Task: estimate the r²SCAN+rVV10 result for the (01-15) surface of BiAlSe2 (R-3m).
Answer: work function Φ 4.9 eV

Q: What does r2SCAN give for Zr3TaO3NS4 (C2/m)?
A: The incompressibility is 183 GPa.